Relaxed structures from a DFT study of a Si vacancy near the interface of Si3N4 on Si(111)

They can include metastable forms and reference structures, such as a clean host or a free molecule. Learned potentials proposed many of the starting structures, and made any amorphous part.

A periodic cell (H25N83Si171, charge +2), relaxed in r2SCAN:
279
Lattice="11.5491 0 0 0 13.3358 0 -0.9832 0.6514 26.3475" pbc="T T T"
Si 7.433 6.516 0.449
Si 1.614 3.402 0.48
Si 11.145 6.695 0.459
Si 3.62 6.937 0.559
Si 11.225 0.319 0.723
Si 5.277 3.61 0.698
Si 1.794 10.191 0.661
Si 5.689 10.217 0.714
Si 3.491 0.196 0.767
Si 9.322 10.245 0.917
Si 9.348 3.395 0.992
Si 7.494 0.191 1.142
Si 1.647 5.703 1.158
Si 11.32 9.01 1.249
Si 7.478 8.862 1.38
Si 5.444 5.773 1.516
Si 3.69 9.107 1.456
Si 1.574 12.405 1.487
Si 5.466 12.416 1.535
Si 3.483 2.394 1.558
Si 7.261 2.487 1.589
Si 9.328 5.677 1.585
Si 11.33 2.422 1.704
Si 9.437 12.426 1.791
Si 1.67 5.711 3.636
Si 11.326 9.028 3.709
Si 7.449 8.989 3.781
Si 3.635 9.064 3.813
Si 3.549 2.402 3.897
Si 7.384 2.434 3.925
Si 9.354 5.735 3.918
Si 5.505 5.764 3.873
Si 1.628 12.408 3.857
Si 5.481 12.419 3.872
Si 11.306 2.395 4.01
Si 9.428 12.397 4.068
Si 1.69 7.915 4.529
Si 3.555 4.634 4.603
Si 11.323 4.647 4.624
Si 9.401 7.971 4.617
Si 3.568 11.283 4.603
Si 7.419 11.258 4.576
Si 1.667 1.269 4.735
Si 5.478 1.299 4.676
Si 9.33 1.314 4.715
Si 7.415 4.646 4.678
Si 5.523 7.967 4.67
Si 11.333 11.22 4.679
Si 1.69 7.918 6.926
Si 3.585 11.285 6.945
Si 7.409 11.271 6.946
Si 5.493 1.297 7.017
Si -0.237 4.636 6.988
Si 3.56 4.62 6.985
Si 7.431 4.649 7.011
Si 5.511 7.967 7.022
Si 9.375 7.963 6.983
Si -0.232 11.281 7.018
Si 1.671 1.279 7.079
Si 9.344 1.286 7.056
Si 1.688 10.151 7.718
Si 9.351 10.205 7.72
Si 1.649 3.514 7.848
Si 5.518 3.53 7.788
Si 9.351 3.516 7.777
Si -0.245 6.842 7.765
Si 3.602 6.813 7.798
Si 7.435 6.861 7.786
Si 5.494 10.201 7.791
Si -0.268 13.521 7.833
Si 3.604 13.479 7.788
Si 7.399 13.507 7.804
Si 1.688 10.165 10.04
Si 9.322 10.228 10.043
Si 5.557 3.535 10.128
Si 9.381 3.518 10.105
Si -0.25 6.824 10.112
Si 7.412 6.855 10.133
Si 3.61 13.47 10.119
Si 1.625 3.529 10.226
Si 3.634 6.751 10.163
Si 5.498 10.201 10.15
Si 7.383 13.449 10.153
Si -0.256 13.541 10.205
Si -0.271 9.107 10.732
Si 3.655 2.356 10.842
Si 3.57 9.008 10.839
Si 9.32 5.728 10.892
Si 7.442 9.088 10.853
Si 1.693 12.385 10.889
Si 9.355 12.44 10.93
Si 1.679 5.757 11.028
Si -0.334 2.41 11.134
Si 5.595 5.692 11.116
Si 5.462 12.402 11.112
Si -0.291 9.084 13.017
Si 3.611 2.332 13.143
Si 3.469 9.027 13.148
Si 9.353 5.769 13.217
Si 7.401 9.069 13.169
Si 1.657 12.451 13.225
Si 9.334 12.393 13.26
Si 1.78 5.797 13.418
Si 5.388 12.266 13.543
Si -0.351 2.58 13.569
Si 5.596 5.726 13.565
Si 9.361 8.029 13.892
Si -0.221 11.265 13.909
Si 1.63 1.376 14.023
Si 5.433 8.088 14.006
Si 7.438 11.227 14.049
Si 3.657 4.46 14.094
Si 1.526 8.057 14.086
Si -0.243 5.035 14.231
Si 3.37 11.102 14.168
Si 5.242 1.101 14.412
Si 7.627 4.7 14.446
Si 9.53 1.075 14.458
Si 7.385 2.256 14.729
H 7.604 11.036 15.525
N 9.693 8.216 15.603
N 5.399 8.686 15.628
N 0.175 11.202 15.638
N 1.867 1.518 15.744
N 3.608 3.836 15.7
N -0.514 5.872 15.849
N 1.056 8.424 15.81
N 3.019 10.451 15.814
N 9.955 13.545 15.923
H 9.346 9.088 15.993
N 4.645 1.09 16.136
N 8.091 4.991 16.135
H 5.882 2.907 16.154
H 6.148 8.332 16.221
Si 3.285 2.225 16.348
Si -0.407 7.626 16.334
Si 1.358 10.094 16.336
H 1.481 0.799 16.365
N 6.773 2.522 16.511
H -0.394 3.115 16.571
Si 4.329 9.582 16.629
Si 9.748 5.048 16.685
Si -0.511 12.357 16.707
N 10.204 3.379 16.81
N 7.09 13.089 17.241
Si 8.845 13.303 17.226
Si 7.088 4.148 17.328
Si 3.991 4.426 17.299
Si 5.881 1.128 17.374
H 3.231 7.659 17.511
N 5.585 4.748 17.551
H 8.22 7.776 17.554
H 3.533 12.446 17.582
H 1.931 5.421 17.697
N 5.251 10.599 17.654
N 9.726 11.882 17.71
N 3.677 8.528 17.797
N 0.7 13.055 17.756
N 3.252 2.894 17.907
N 2.88 5.544 18.034
N 1.011 10.405 18.032
Si 6.638 11.534 18.017
N 10.859 8.157 18.062
H 0.358 0.563 18.21
N 9.656 5.78 18.239
Si 9.643 2.733 18.286
N 9.345 1.07 18.416
Si 9.312 7.411 18.449
N 7.865 10.377 18.528
N 3.249 12.165 18.516
N 8.119 3.579 18.619
Si 1.593 11.929 18.735
H 10.298 5.412 18.934
N 5.143 1.458 19.012
H 0.193 3.466 19.144
Si 0.107 9.341 19.057
Si 4.488 11.169 19.175
Si 9.263 11.201 19.176
Si 4.453 8.384 19.305
N -0.61 2.916 19.419
N 6.146 8.119 19.364
N 5.913 12.108 19.447
H 7.322 1.06 19.542
Si 3.752 2.576 19.473
Si 3.061 5.59 19.747
Si 7.352 9.267 19.679
Si 8.682 0.673 19.951
H 1.75 1.486 19.955
N 8.493 7.789 20.013
N 10.361 10.148 20.028
N 3.716 7.127 20.143
Si 7.783 4.174 20.182
Si 5.601 13.603 20.174
N 4.053 4.172 20.273
N 6.61 5.42 20.282
N 4.162 9.828 20.263
N 8.612 12.336 20.323
N 1.206 9.011 20.364
N 2.453 1.981 20.498
N 1.519 6.123 20.532
Si 6.84 7.021 20.474
N 1.526 11.971 20.459
Si 2.215 7.694 20.838
H 9.084 7.898 20.847
N 9.276 4.524 20.926
Si 10.382 3.169 21.007
N 9.165 1.832 21.14
N 6.76 3.241 21.23
Si 5.5 4.427 21.226
N 7.215 9.95 21.216
N 4.393 12.947 21.258
Si 1.381 10.492 21.391
N 6.58 0.663 21.571
Si 2.793 12.507 21.634
Si 7.762 11.555 21.734
N 0.342 3.921 21.775
Si 10.232 10.103 21.806
Si 0.666 5.582 21.905
Si 7.611 1.974 21.978
Si 3.792 9.651 22.04
N 6.537 7.365 22.141
Si 2.079 1.963 22.213
N 2.752 8.26 22.378
N 2.765 10.935 22.35
Si 9.425 5.048 22.516
N -0.84 6.215 22.516
N 0.168 10.442 22.533
Si 6.622 8.984 22.553
N 9.142 11.176 22.616
Si 5.503 13.141 22.576
N 9.62 8.705 22.767
N 2.437 13.68 22.767
N 5.182 5.005 22.865
N 6.551 11.902 23.018
H 2.611 5.486 23.099
N 5.1 9.558 23.071
N 0.6 1.923 23.18
N 3.336 2.703 23.243
N 8.053 5.513 23.315
N 1.693 5.891 23.282
N 9.955 3.619 23.388
Si 6.456 6.124 23.389
Si 0.105 3.531 23.481
N 7.819 1.915 23.668
Si 10.495 7.48 23.653
Si 1.989 7.55 23.776
Si 8.923 9.93 23.809
Si 3.307 1.083 24.029
Si 4.391 3.865 23.998
N 4.971 13.919 24.009
N 0.439 8.211 24.137
N 7.305 9.54 24.09
Si 5.961 10.662 24.081
Si 0.216 9.95 24.191
Si 6.363 1.541 24.561
Si 9.131 2.68 24.582
Si 0.589 1.712 24.891
N 5.611 3.004 24.863
N 10.195 10.181 24.919
Si 8.357 5.712 24.996
H 3.926 7.978 24.963
H 2.066 11.181 24.984
N 6.732 6.46 25.149
N 9.685 6.883 25.125
N 0.637 3.494 25.152
H 6.295 3.681 25.199
N 2.98 7.671 25.168
H 4.951 12.265 25.219
N 10.354 1.475 25.344
H 3.337 5.56 25.317
N 1.16 10.837 25.276
H 10.159 11.119 25.301
N 2.166 1 25.378
N 3.865 4.699 25.387
N 5.062 11.262 25.378
N 8.549 4.048 25.59
H 7.669 13.331 25.592
H 8.145 11.287 25.828
N 7.076 0.772 25.858

A periodic cell (H25N83Si171, charge +2), relaxed in r2SCAN:
279
Lattice="11.5491 0 0 0 13.3358 0 -0.9832 0.6514 26.3475" pbc="T T T"
Si 7.429 6.513 0.44
Si 1.611 3.4 0.477
Si 11.142 6.695 0.454
Si 3.618 6.938 0.554
Si 11.218 0.316 0.714
Si 5.275 3.61 0.687
Si 1.789 10.192 0.654
Si 5.685 10.216 0.704
Si 3.486 0.195 0.759
Si 9.317 10.243 0.909
Si 9.351 3.392 0.974
Si 7.487 0.189 1.133
Si 1.644 5.703 1.151
Si 11.316 9.011 1.243
Si 7.472 8.86 1.369
Si 3.483 2.393 1.55
Si 5.441 5.772 1.509
Si 3.685 9.109 1.45
Si 1.569 12.405 1.48
Si 5.46 12.415 1.528
Si 7.261 2.487 1.576
Si 9.325 5.673 1.573
Si 11.327 2.418 1.696
Si 9.43 12.425 1.783
Si 1.665 5.71 3.628
Si 11.321 9.028 3.702
Si 7.443 8.988 3.771
Si 3.63 9.065 3.807
Si 1.623 12.408 3.85
Si 3.546 2.402 3.889
Si 7.382 2.434 3.913
Si 9.35 5.732 3.907
Si 5.502 5.764 3.866
Si 5.476 12.418 3.864
Si 11.302 2.394 4.002
Si 9.422 12.396 4.06
Si 1.685 7.914 4.521
Si 3.551 4.635 4.595
Si 11.318 4.646 4.615
Si 9.394 7.969 4.606
Si 3.564 11.283 4.596
Si 7.414 11.257 4.567
Si 1.664 1.269 4.726
Si 5.476 1.299 4.667
Si 9.326 1.313 4.706
Si 7.412 4.645 4.669
Si 5.518 7.967 4.663
Si 11.328 11.22 4.671
Si 1.684 7.917 6.918
Si 3.581 11.286 6.938
Si 7.404 11.271 6.937
Si 5.49 1.299 7.008
Si 9.34 1.288 7.047
Si -0.245 4.635 6.979
Si 3.555 4.622 6.977
Si 7.429 4.649 7.002
Si 5.506 7.969 7.016
Si 9.367 7.962 6.972
Si -0.236 11.281 7.009
Si 1.668 1.28 7.07
Si 1.683 10.149 7.707
Si 9.346 10.203 7.708
Si 1.643 3.515 7.838
Si 5.515 3.534 7.777
Si 9.346 3.515 7.776
Si -0.253 6.841 7.753
Si 3.597 6.815 7.79
Si 7.428 6.86 7.78
Si 5.489 10.204 7.786
Si -0.272 13.522 7.824
Si 3.601 13.481 7.78
Si 7.396 13.507 7.795
Si 1.683 10.164 10.028
Si 9.316 10.225 10.03
Si 9.354 3.505 10.107
Si 5.545 3.551 10.116
Si -0.266 6.823 10.098
Si 7.402 6.854 10.129
Si 5.493 10.209 10.147
Si 7.383 13.441 10.143
Si 3.609 13.474 10.111
Si 1.616 3.532 10.215
Si 3.625 6.756 10.156
Si -0.258 13.544 10.195
Si -0.278 9.105 10.719
Si 3.65 2.363 10.829
Si 3.566 9.013 10.833
Si 7.436 9.09 10.844
Si 9.308 5.723 10.886
Si 1.691 12.384 10.872
Si 9.356 12.435 10.915
Si 1.665 5.763 11.009
Si -0.34 2.412 11.128
Si 5.582 5.699 11.12
Si 5.458 12.413 11.116
Si -0.302 9.084 13.004
Si 3.602 2.354 13.128
Si 3.464 9.037 13.143
Si 9.335 5.767 13.213
Si 7.389 9.074 13.161
Si 1.653 12.443 13.204
Si 9.332 12.383 13.243
Si 1.755 5.81 13.393
Si -0.345 2.57 13.566
Si 5.572 5.728 13.574
Si 5.385 12.307 13.556
Si 9.35 8.029 13.882
Si -0.225 11.261 13.893
Si 1.639 1.359 14.005
Si 5.424 8.092 14
Si 7.428 11.235 14.037
Si 3.613 4.476 14.089
Si 1.515 8.065 14.072
Si -0.259 5.034 14.223
Si 3.371 11.113 14.165
Si 9.517 1.066 14.424
Si 5.253 1.172 14.403
Si 7.606 4.705 14.446
Si 7.366 2.274 14.701
H 7.609 11.036 15.509
N 9.684 8.215 15.593
N 5.396 8.698 15.62
N 0.171 11.202 15.622
N 1.908 1.444 15.721
N 3.476 3.865 15.689
N -0.527 5.867 15.844
N 1.046 8.423 15.799
N 3.012 10.453 15.809
N 9.927 13.537 15.909
H 9.342 9.09 15.982
N 4.71 1.215 16.122
N 8.095 4.951 16.133
H 6.161 8.365 16.205
H 1.529 0.724 16.342
Si 3.274 2.238 16.333
Si -0.418 7.623 16.324
Si 1.35 10.093 16.326
N 7.117 2.331 16.576
H -0.38 3.102 16.573
Si 4.32 9.58 16.626
Si 9.75 5.034 16.695
Si -0.514 12.357 16.69
H 8.035 2.057 16.916
N 10.232 3.372 16.853
N 7.089 13.05 17.246
Si 8.844 13.263 17.228
Si 7.088 4.062 17.285
Si 3.956 4.394 17.272
Si 5.917 1.149 17.355
N 5.573 4.595 17.475
H 3.232 7.649 17.505
H 8.216 7.761 17.547
H 3.529 12.43 17.574
H 1.955 5.476 17.678
N 5.242 10.59 17.658
N 9.737 11.86 17.703
N 0.7 13.049 17.737
N 3.669 8.522 17.791
N 3.205 2.88 17.902
N 2.903 5.547 18.032
N 1.004 10.402 18.022
Si 6.632 11.518 18.022
N 10.853 8.154 18.052
H 0.381 0.573 18.178
N 9.66 5.775 18.242
Si 9.687 2.727 18.334
N 9.353 1.056 18.41
Si 9.309 7.404 18.444
N 7.863 10.364 18.524
N 3.244 12.163 18.511
N 8.139 3.571 18.62
Si 1.586 11.926 18.724
H 10.304 5.414 18.938
N 5.15 1.462 18.989
Si 0.104 9.336 19.048
H 0.215 3.444 19.212
Si 4.481 11.166 19.176
Si 9.261 11.187 19.17
Si 4.447 8.382 19.301
N 6.14 8.113 19.356
H 7.324 1.054 19.527
Si 3.747 2.571 19.454
N -0.583 2.879 19.475
N 5.909 12.096 19.453
Si 3.065 5.588 19.745
Si 7.349 9.256 19.674
Si 8.678 0.662 19.946
H 1.723 1.532 19.937
N 8.488 7.781 20.008
N 10.358 10.137 20.023
N 3.716 7.125 20.144
Si 7.788 4.173 20.171
Si 5.592 13.602 20.157
N 4.056 4.168 20.257
N 6.605 5.415 20.258
N 4.154 9.824 20.259
N 8.607 12.326 20.312
N 1.203 9.008 20.355
N 1.516 11.968 20.448
N 2.451 1.978 20.49
N 1.521 6.12 20.53
Si 6.834 7.014 20.465
Si 2.213 7.693 20.834
H 9.078 7.893 20.842
N 9.282 4.517 20.921
N 9.155 1.816 21.142
Si 10.377 3.151 21.056
N 6.763 3.242 21.222
Si 5.5 4.421 21.211
N 7.209 9.94 21.21
N 4.38 12.953 21.242
Si 1.376 10.49 21.382
N 6.567 0.663 21.556
Si 2.781 12.511 21.621
Si 7.754 11.546 21.722
N 0.362 3.921 21.786
Si 10.228 10.098 21.8
Si 0.674 5.582 21.909
Si 7.6 1.967 21.969
Si 3.786 9.652 22.034
N 6.532 7.357 22.133
Si 2.071 1.965 22.203
N 2.76 10.939 22.34
N 2.744 8.265 22.374
Si 9.424 5.051 22.506
N -0.837 6.209 22.518
Si 6.614 8.976 22.547
N 0.164 10.439 22.525
N 9.134 11.17 22.605
Si 5.492 13.139 22.56
N 9.616 8.7 22.762
N 2.428 13.68 22.758
N 5.181 4.998 22.853
N 6.54 11.899 23.002
H 2.618 5.497 23.102
N 5.093 9.553 23.065
N 0.592 1.916 23.175
N 3.328 2.701 23.236
N 8.054 5.512 23.307
N 1.698 5.898 23.285
N 9.953 3.595 23.35
Si 6.453 6.117 23.381
Si 0.109 3.528 23.482
N 7.809 1.908 23.658
Si 10.494 7.479 23.651
Si 1.988 7.557 23.775
Si 8.917 9.927 23.801
Si 3.298 1.08 24.019
Si 4.387 3.862 23.988
N 4.962 13.914 23.996
N 0.435 8.213 24.135
N 7.298 9.537 24.082
Si 5.954 10.661 24.07
Si 0.21 9.952 24.185
Si 6.353 1.534 24.551
Si 9.126 2.669 24.563
Si 0.58 1.703 24.884
N 5.603 2.997 24.855
N 10.189 10.181 24.91
Si 8.356 5.711 24.989
H 3.924 7.994 24.961
H 2.056 11.19 24.976
N 0.627 3.489 25.15
N 6.729 6.454 25.141
N 9.682 6.882 25.12
H 6.287 3.674 25.191
N 2.979 7.68 25.165
H 4.944 12.264 25.207
N 10.346 1.468 25.333
H 3.34 5.563 25.307
N 1.152 10.842 25.269
H 10.15 11.119 25.292
N 2.159 0.996 25.37
N 3.865 4.7 25.377
N 5.057 11.261 25.368
N 8.559 4.043 25.571
H 7.658 13.322 25.584
N 7.066 0.764 25.849
H 8.139 11.286 25.82

A periodic cell (H25N83Si171, charge +1, net moment 1 μB), relaxed in r2SCAN:
279
Lattice="11.5491 0 0 0 13.3358 0 -0.9832 0.6514 26.3475" pbc="T T T"
Si 1.608 3.398 0.477
Si 7.428 6.516 0.452
Si 11.141 6.692 0.465
Si 3.617 6.933 0.56
Si 11.222 0.317 0.723
Si 5.272 3.607 0.7
Si 1.789 10.188 0.665
Si 5.686 10.216 0.707
Si 3.488 0.193 0.764
Si 9.32 10.243 0.924
Si 9.341 3.393 0.994
Si 7.488 0.189 1.138
Si 1.645 5.698 1.162
Si 11.316 9.007 1.262
Si 7.472 8.862 1.383
Si 5.44 5.77 1.521
Si 3.687 9.104 1.456
Si 1.569 12.403 1.489
Si 5.461 12.412 1.533
Si 3.475 2.392 1.556
Si 7.255 2.483 1.592
Si 9.321 5.675 1.59
Si 11.322 2.419 1.708
Si 9.43 12.427 1.796
Si 1.671 5.704 3.642
Si 11.319 9.023 3.721
Si 7.44 8.991 3.788
Si 3.63 9.059 3.815
Si 3.534 2.398 3.895
Si 7.372 2.428 3.928
Si 9.347 5.731 3.926
Si 5.503 5.757 3.88
Si 1.617 12.405 3.861
Si 5.47 12.411 3.868
Si 11.291 2.395 4.016
Si 9.414 12.398 4.076
Si 1.687 7.909 4.533
Si 3.557 4.625 4.618
Si 11.321 4.649 4.626
Si 9.389 7.968 4.626
Si 3.558 11.279 4.604
Si 7.406 11.259 4.592
Si 1.65 1.267 4.738
Si 5.46 1.29 4.665
Si 9.314 1.313 4.735
Si 7.409 4.637 4.694
Si 5.517 7.961 4.676
Si 11.319 11.218 4.687
Si 1.688 7.91 6.932
Si 3.57 11.279 6.947
Si 5.476 1.283 6.998
Si -0.247 4.635 6.985
Si 3.575 4.596 7.006
Si 7.429 4.625 7.031
Si 5.506 7.956 7.029
Si 9.363 7.962 6.994
Si -0.252 11.278 7.027
Si 7.388 11.288 6.966
Si 1.648 1.276 7.083
Si 9.308 1.292 7.081
Si 1.673 10.145 7.716
Si 9.326 10.204 7.729
Si 1.641 3.516 7.843
Si 5.525 3.488 7.821
Si 9.366 3.523 7.8
Si -0.25 6.844 7.762
Si 3.601 6.795 7.802
Si 7.429 6.843 7.792
Si 5.478 10.191 7.792
Si 3.581 13.474 7.786
Si 7.358 13.512 7.845
Si 11.252 13.522 7.838
Si 1.679 10.152 10.039
Si 9.411 3.555 10.133
Si 7.416 6.823 10.142
Si -0.244 6.876 10.111
Si 9.274 10.29 10.055
Si 3.543 13.452 10.121
Si 7.21 0.385 10.211
Si 5.691 3.281 10.171
Si 1.63 3.535 10.221
Si 3.671 6.695 10.169
Si 5.473 10.192 10.154
Si -0.322 13.553 10.212
Si -0.304 9.149 10.719
Si 3.632 2.345 10.805
Si 3.566 8.968 10.826
Si 7.421 9.075 10.841
Si 9.365 5.759 10.881
Si 1.628 12.372 10.874
Si 9.213 12.544 10.898
Si 1.676 5.769 11.009
Si -0.311 2.439 11.111
Si 5.636 5.556 11.091
Si 5.417 12.394 11.08
Si -0.298 9.096 13.005
Si 3.53 2.356 13.106
Si 3.456 9 13.136
Si 9.36 5.801 13.211
Si 7.386 9.07 13.159
Si 1.634 12.443 13.21
Si 9.309 12.401 13.229
Si 1.761 5.799 13.397
Si 5.589 5.699 13.543
Si 5.351 12.211 13.516
Si -0.349 2.592 13.55
Si 9.358 8.052 13.891
Si -0.241 11.266 13.903
Si 1.598 1.362 14.025
Si 5.424 8.071 13.996
Si 7.426 11.23 14.044
H 6.444 1.689 14.095
Si 3.627 4.469 14.097
Si 1.507 8.052 14.078
Si -0.256 5.042 14.237
Si 3.338 11.072 14.155
Si 4.978 0.997 14.402
Si 9.579 1.053 14.445
Si 7.637 4.769 14.466
Si 7.647 2.408 14.937
H 7.583 11.026 15.517
N 9.684 8.229 15.605
N 5.382 8.665 15.622
N 0.164 11.194 15.633
N 1.881 1.474 15.739
N 3.5 3.867 15.699
N 1.043 8.416 15.806
N 3.007 10.439 15.809
N -0.532 5.873 15.858
N 9.972 13.54 15.923
H 9.347 9.103 15.999
N 4.666 1.161 16.114
N 8.071 5 16.167
H 6.133 8.313 16.214
Si 3.261 2.253 16.346
Si -0.422 7.624 16.334
Si 1.345 10.086 16.33
H 1.504 0.757 16.367
N 7.04 2.379 16.558
H -0.41 3.12 16.572
Si 4.321 9.572 16.625
Si 9.728 5.049 16.702
Si -0.513 12.35 16.707
N 10.182 3.374 16.799
N 7.094 13.055 17.217
Si 8.841 13.306 17.217
Si 5.971 1.194 17.304
Si 7.053 4.019 17.281
Si 3.973 4.412 17.285
N 5.571 4.655 17.533
H 3.232 7.648 17.515
H 8.219 7.744 17.559
N 5.247 10.589 17.648
H 3.538 12.452 17.583
H 1.942 5.453 17.692
N 9.725 11.877 17.705
N 3.67 8.522 17.798
N 0.703 13.047 17.75
N 3.212 2.89 17.91
N 2.891 5.549 18.037
N 1.008 10.4 18.028
Si 6.638 11.528 18.003
N 10.852 8.157 18.064
H 0.361 0.557 18.2
Si 9.614 2.725 18.277
N 9.68 5.772 18.261
N 9.367 1.052 18.421
Si 9.313 7.398 18.46
N 7.864 10.368 18.524
N 3.25 12.16 18.511
N 8.112 3.581 18.626
Si 1.594 11.925 18.728
H 10.373 5.43 18.917
N 5.169 1.477 18.972
H 0.176 3.479 19.113
Si 0.103 9.341 19.056
Si 4.492 11.169 19.169
Si 9.26 11.197 19.169
Si 4.449 8.384 19.305
N -0.62 2.925 19.399
N 6.142 8.119 19.364
N 5.917 12.104 19.439
H 7.332 1.049 19.524
Si 3.769 2.572 19.455
Si 3.066 5.588 19.748
Si 7.351 9.264 19.677
Si 8.691 0.667 19.946
H 1.725 1.563 19.929
N 8.489 7.787 20.018
N 10.359 10.147 20.027
N 3.716 7.127 20.148
Si 5.613 13.617 20.137
Si 7.779 4.184 20.172
N 4.055 4.172 20.271
N 6.6 5.425 20.278
N 4.16 9.829 20.259
N 8.613 12.33 20.32
N 1.204 9.012 20.363
N 2.463 1.978 20.492
N 1.518 6.123 20.532
Si 6.834 7.021 20.475
N 1.523 11.971 20.451
Si 2.212 7.694 20.837
N 9.27 4.525 20.93
H 9.076 7.899 20.854
Si 10.378 3.176 20.985
N 9.17 1.831 21.136
N 6.764 3.25 21.234
Si 5.499 4.427 21.224
N 7.215 9.947 21.214
N 4.393 12.966 21.23
Si 1.381 10.496 21.388
N 6.582 0.67 21.552
Si 2.797 12.515 21.615
Si 7.761 11.554 21.725
N 0.333 3.921 21.769
Si 10.231 10.104 21.804
Si 0.662 5.582 21.903
Si 7.614 1.978 21.97
Si 3.791 9.654 22.035
N 6.534 7.365 22.143
Si 2.084 1.96 22.204
N 2.769 10.943 22.34
N 2.748 8.265 22.378
Si 9.422 5.044 22.519
N 10.706 6.213 22.518
N 0.169 10.443 22.532
Si 6.62 8.985 22.552
N 9.139 11.177 22.612
Si 5.502 13.15 22.55
N 9.619 8.705 22.768
N 2.44 13.677 22.76
N 5.179 5.005 22.865
N 6.544 11.906 23.001
H 2.611 5.488 23.095
N 5.097 9.56 23.067
N 0.603 1.92 23.174
N 3.336 2.701 23.239
N 8.051 5.514 23.317
N 1.692 5.892 23.279
N 9.952 3.623 23.398
Si 6.454 6.123 23.39
Si 0.1 3.525 23.475
N 7.82 1.911 23.662
Si 10.491 7.479 23.655
Si 1.987 7.55 23.775
Si 8.92 9.933 23.806
Si 3.308 1.08 24.023
Si 4.391 3.863 23.996
N 4.972 13.918 23.993
N 0.436 8.211 24.136
N 7.301 9.548 24.086
Si 5.956 10.671 24.071
Si 0.213 9.95 24.191
Si 6.362 1.537 24.552
Si 9.128 2.679 24.583
Si 0.59 1.71 24.886
N 5.609 2.998 24.858
N 10.192 10.179 24.916
Si 8.353 5.711 24.999
H 3.924 7.975 24.964
H 2.061 11.182 24.987
N 0.637 3.491 25.147
N 9.683 6.882 25.128
H 6.291 3.673 25.203
N 6.729 6.461 25.15
N 2.977 7.668 25.168
H 4.949 12.269 25.215
N 10.353 1.473 25.342
H 3.336 5.555 25.317
N 1.155 10.836 25.278
H 10.156 11.112 25.311
N 2.166 0.996 25.372
N 3.865 4.694 25.387
N 5.06 11.266 25.371
N 8.541 4.045 25.591
H 7.668 13.329 25.591
H 8.147 11.285 25.834
N 7.07 0.768 25.853
